Calculated properties

compound, symmetry, case, method, Bader charge of Hf (one atom 4.4 Å from the defect's centre) [e], Bader charge of O (one atom 4.7 Å from the defect's centre) [e]
monoclinic HfO2, P21/c, "Sc on Hf's site next to Y on Hf's site, charge 0", r²SCAN, 2.65, -1.33